Calculated properties

Ti3CuZn2 (P4/mmm)
functional: HSE03
DOS within ~0.2 eV of E$_{F}$: 0.890 states/eV per atom

TiPt$_{2}$ (Immm, orthorhombic), (010) slab, film thickness 11.3 Å
functional: HSE06
DOS within ~0.2 eV of E$_{F}$: 0.559 states/eV per atom

TaPdZn$_{2}$ (P4/mmm, tetragonal), (110) slab, film thickness 8.1 Å
functional: r²SCAN+SOC
DOS within ~0.2 eV of E$_{F}$: 0.584 states/eV per atom

Pt$_{3}$S$_{4}$Te$_{2}$ (C2/m, monoclinic), (110) slab, film thickness 11.3 Å
functional: PBEsol
DOS within ~0.2 eV of E$_{F}$: 0.398 states/eV per atom

Hf$_{2}$TaSi$_{2}$ (P4/mbm, tetragonal), (100) slab, film thickness 13.6 Å
functional: r²SCAN+rVV10
DOS within ~0.2 eV of E$_{F}$: 0.625 states/eV per atom

ZrIn$_{2}$, slab cut parallel to the (001) plane, thickness ≈ 14 Å, Sn substituted for the outermost In
functional: HSE06
DOS within ~0.2 eV of E$_{F}$: 0.397 states/eV per atom

SrRuGe$_{3}$ (I4mm, tetragonal), (100) slab, film thickness 8.9 Å
functional: vdW-DF-cx
DOS within ~0.2 eV of E$_{F}$: 0.653 states/eV per atom

BaPt2In (P63/mmc), (10-10) surface, 8.0 Å film
functional: r²SCAN+SOC
remark: doubtful
DOS within ~0.2 eV of E$_{F}$: 0.570 states/eV per atom

Y$_{4}$ZnAl$_{3}$ (P4/mmm, tetragonal), (110) slab, film thickness 5.0 Å
functional: LDA
remark: doubtful
DOS within ~0.2 eV of E$_{F}$: 0.759 states/eV per atom

MgSn$_{2}$ (C2/m, monoclinic), (110) slab, film thickness 6.1 Å
functional: PBEsol
DOS within ~0.2 eV of E$_{F}$: 0.337 states/eV per atom

Ni5CuAl4 (P4/mmm), (110) surface, 4.1 Å film
functional: HSE06
DOS within ~0.2 eV of E$_{F}$: 0.423 states/eV per atom

V$_{3}$WRu$_{2}$, slab cut parallel to the (010) plane, ≈13-Å-thick layer, film plane {110} in the underlying cubic frame
functional: r2SCAN
DOS within ~0.2 eV of E$_{F}$: 0.716 states/eV per atom

Ta$_{3}$TiC$_{2}$Sn$_{2}$ (P3m1, trigonal), (11$\bar{2}$0) slab, film thickness 4.8 Å
functional: PBEsol
DOS within ~0.2 eV of E$_{F}$: 0.492 states/eV per atom

NbIr5Ga4 (P4/mmm), (110) surface, 8.3 Å film
functional: SOGGA
remark: doubtful
DOS within ~0.2 eV of E$_{F}$: 0.604 states/eV per atom

BaAu$_{2}$GaSi (P4/nmm, tetragonal)
functional: PBEsol
DOS within ~0.2 eV of E$_{F}$: 0.449 states/eV per atom
VRH shear modulus G: 35.20 GPa
aggregate Young's modulus Y (VRH): 92.87 GPa
C11: 138.9 GPa
C12: 48.65 GPa
C13: 67.55 GPa

PtCu3 (I4/mmm), (100) surface, 3.7 Å film
functional: r2SCAN
remark: doubtful
DOS within ~0.2 eV of E$_{F}$: 0.463 states/eV per atom